1. Fe<sub>15</sub>V<sub>2</sub>Y<sub>2</sub> in R-3m, no. 166: r2SCAN formation energy -0.01 eV/atom